Computed values

Task: estimate the HISS result for Ti on Hf's site next to a vacancy of O in monoclinic HfO2 in P21/c (on the O site with 3 Hf neighbours at a mean 2.08 Å, net spin 0 μB at charge +2 and 1 μB at charge +1) (remark: the host also self-traps holes; such values missed their lab check).
Answer: vertical transition energy for radiative hole capture, initial charge state +1 2.13 eV and vertical optical ionization energy, hole to the valence band, initial charge state +2 4.45 eV

Q: What does HISS give for the Bi-Pt pair (Bi_Si–Pt_Si) in diamond cubic silicon in Fd-3m, no. 227 (M_tot = 1 μ_B at q = 0, M_tot = 0 μ_B at q = -1, metastable state at q = -1) (remark: the spin is unsure; such values missed their lab check)?
A: The vertical luminescence energy for conduction-band electron capture, initial defect charge 0 is 0.27 eV, the vertical photoionisation energy for electron release from charge state -1 is 0.45 eV, the vertical transition energy for radiative hole capture, initial charge state -1 is 0.97 eV and the vertical optical ionization energy, hole to the valence band, initial charge state 0 is 1.15 eV.

Task: estimate the DD-r²SCAN result for C replacing La in hexagonal lanthanum oxide in P-3m1, no. 164 (total magnetic moment 2 μB for q = -3 and 1 μB for q = -4) (remark: the same atoms are lower as another defect; the host also self-traps holes; such values missed their lab check).
Answer: vertical transition energy for radiative hole capture, initial charge state -4 3.78 eV and vertical optical ionization energy, hole to the valence band, initial charge state -3 5.89 eV

Task: estimate the DD-r²SCAN result for the Li-S pair (Li_Ga–S_N) in α-gallium nitride (total magnetic moment 1 μB for q = 0 and 0 μB for q = -1) (remark: such values missed their lab check).
Answer: vertical luminescence energy for conduction-band electron capture, initial defect charge 0 1.84 eV, vertical photoionisation energy for electron release from charge state -1 3.23 eV, vertical transition energy for radiative hole capture, initial charge state -1 0.46 eV and vertical optical ionization energy, hole to the valence band, initial charge state 0 1.85 eV

Q: What does HSE06 give for a N interstitial in sapphire (alumina) (total magnetic moment 2 μB for q = +1 and 1 μB for q = 0) (remark: the same atoms are lower as another defect; such energies were too low in their lab check)?
A: The vertical luminescence energy for conduction-band electron capture, initial defect charge +1 is 3.92 eV, the vertical photoionisation energy for electron release from charge state 0 is 7.23 eV, the vertical transition energy for radiative hole capture, initial charge state 0 is 0.89 eV and the vertical optical ionization energy, hole to the valence band, initial charge state +1 is 4.20 eV.

Task: estimate the HSE06 result for the W-H pair (W_Hf–Hᵢ) in HfZrO₄ (HZO) in Pc, no. 7 (total magnetic moment 0 μB for q = +3 and 1 μB for q = +2) (remark: the pair isn't bound at some charges; the host also self-traps holes; such energies were too low in their lab check).
Answer: vertical transition energy for radiative hole capture, initial charge state +2 1.93 eV and vertical optical ionization energy, hole to the valence band, initial charge state +3 3.90 eV

Q: What does DD-r²SCAN give for As replacing O in baddeleyite (zirconia) (O sublattice position coordinated by 4 Zr atoms, mean separation 2.21 Å, total spin magnetization 1 μB (charge state +4), 0 μB (charge state +3)) (remark: it has rearranged away from the named sites; one charge is never the lowest (negative U); the host also self-traps holes; such values missed their lab check)?
A: The vertical transition energy for radiative hole capture, initial charge state +3 is 1.14 eV and the vertical optical ionization energy, hole to the valence band, initial charge state +4 is 2.92 eV.

Q: What does HSE06 give for Sn on In's site next to a vacancy of In in bixbyite In2O3 in Ia-3 (on the In site with 6 O neighbours at a mean 2.18 Å and the In site with 6 O neighbours at a mean 2.19 Å, net spin 1 μB at charge -1 and 0 μB at charge -2, in a metastable form at charge -2) (remark: one charge is never the lowest (negative U); the host also self-traps holes; such energies were too low in their lab check)?
A: The vertical transition energy for radiative hole capture, initial charge state -2 is 0.74 eV.

Task: estimate the HSE06 result for a substitutional N atom in cubic C (carbon) in Fd-3m, no. 227 (total magnetic moment 1 μB for q = 0 and 0 μB for q = -1) (remark: such energies were too low in their lab check).
Answer: vertical luminescence energy for conduction-band electron capture, initial defect charge 0 0.37 eV, vertical photoionisation energy for electron release from charge state -1 1.01 eV, vertical transition energy for radiative hole capture, initial charge state -1 4.28 eV and vertical optical ionization energy, hole to the valence band, initial charge state 0 4.92 eV

Task: estimate the HSE06 result for Y on Al's site in wurtzite AlN in P63mc (net spin 1 μB at charge +1 and 0 μB at charge 0) (remark: such energies were too low in their lab check).
Answer: vertical luminescence energy for conduction-band electron capture, initial defect charge +1 4.69 eV and vertical optical ionization energy, hole to the valence band, initial charge state +1 0.90 eV

Task: estimate the DD-r²SCAN result for the S-vacancy pair (S_C–V_C) in 4H-silicon carbide (first defect on the hexagonal (h) and second on the cubic (k) C site, net magnetic moment 1 μB when the charge is +3 and 0 μB when it is +2) (remark: the pair isn't bound at some charges; such values missed their lab check).
Answer: vertical luminescence energy for conduction-band electron capture, initial defect charge +3 2.13 eV, vertical photoionisation energy for electron release from charge state +2 3.32 eV, vertical transition energy for radiative hole capture, initial charge state +2 0.18 eV and vertical optical ionization energy, hole to the valence band, initial charge state +3 1.37 eV

Task: estimate the DD-r²SCAN result for the Ag-vacancy pair (Ag_Zn–V_O) in wurtzite zinc oxide (total magnetic moment 1 μB for q = 0 and 0 μB for q = -1) (remark: one charge is never the lowest (negative U); such values missed their lab check).
Answer: vertical luminescence energy for conduction-band electron capture, initial defect charge 0 0.36 eV, vertical photoionisation energy for electron release from charge state -1 2.06 eV, vertical transition energy for radiative hole capture, initial charge state -1 1.29 eV and vertical optical ionization energy, hole to the valence band, initial charge state 0 2.99 eV

Q: What does DD-r²SCAN give for Au replacing Ga in β-gallium oxide (Ga sublattice position coordinated by 6 O atoms, mean separation 2.00 Å, total spin magnetization 1 μB (charge state -1), 0 μB (charge state -2)) (remark: it has rearranged away from the named sites; the host also self-traps holes; such values missed their lab check)?
A: The vertical transition energy for radiative hole capture, initial charge state -2 is 2.59 eV.

Q: What does HSE06 give for the Al-Si pair (Al_Si–Si_N) in β-silicon nitride in P6₃/m, no. 176 (N sublattice position coordinated by 3 Si atoms, mean separation 1.73 Å, total spin magnetization 1 μB (charge state +1), 0 μB (charge state 0)) (remark: one charge is never the lowest (negative U); the pair isn't bound at some charges; such energies were too low in their lab check)?
A: The vertical luminescence energy for conduction-band electron capture, initial defect charge +1 is 2.93 eV, the vertical photoionisation energy for electron release from charge state 0 is 4.91 eV, the vertical transition energy for radiative hole capture, initial charge state 0 is 0.86 eV and the vertical optical ionization energy, hole to the valence band, initial charge state +1 is 2.84 eV.

Task: estimate the HISS result for Mg replacing Ge in alpha-quartz germanium dioxide in P3₁21, no. 152 (total magnetic moment 1 μB for q = +1 and 0 μB for q = 0) (remark: it has rearranged away from the named sites; the same atoms are lower as another defect; such values missed their lab check).
Answer: vertical luminescence energy for conduction-band electron capture, initial defect charge +1 3.04 eV, vertical photoionisation energy for electron release from charge state 0 6.06 eV, vertical transition energy for radiative hole capture, initial charge state 0 0.86 eV and vertical optical ionization energy, hole to the valence band, initial charge state +1 3.87 eV

Q: What does DD-r²SCAN give for the Te-vacancy pair (Te_As–V_Ga) in ZB gallium arsenide (total magnetic moment 2 μB for q = 0 and 1 μB for q = -1) (remark: such values missed their lab check)?
A: The vertical luminescence energy for conduction-band electron capture, initial defect charge 0 is 0.85 eV and the vertical optical ionization energy, hole to the valence band, initial charge state 0 is 0.50 eV.

Task: estimate the HSE06 result for B on Si's site next to a vacancy of Si in zinc-blende SiGe in F-43m (an ordered alloy, net spin 0 μB at charge +1 and 1 μB at charge 0) (remark: the same atoms are lower as another defect; such energies were too low in their lab check).
Answer: vertical luminescence energy for conduction-band electron capture, initial defect charge +1 0.83 eV, vertical photoionisation energy for electron release from charge state 0 1.07 eV and vertical optical ionization energy, hole to the valence band, initial charge state +1 0.26 eV

Q: What does HSE06 give for Co replacing Sn in rutile tin dioxide in P4₂/mnm, no. 136 (M_tot = 1 μ_B at q = 0, M_tot = 2 μ_B at q = -1, metastable state at q = -1) (remark: a lower electronic state was found; such energies were too low in their lab check)?
A: The vertical luminescence energy for conduction-band electron capture, initial defect charge 0 is 0.36 eV, the vertical photoionisation energy for electron release from charge state -1 is 2.18 eV, the vertical transition energy for radiative hole capture, initial charge state -1 is 0.68 eV and the vertical optical ionization energy, hole to the valence band, initial charge state 0 is 2.50 eV.

Task: estimate the HSE06 result for Cr on Ti's site in anatase TiO2 in I41/amd (net spin 2 μB at charge 0 and 3 μB at charge -1) (remark: such energies were too low in their lab check).
Answer: vertical luminescence energy for conduction-band electron capture, initial defect charge 0 0.70 eV and vertical photoionisation energy for electron release from charge state -1 2.89 eV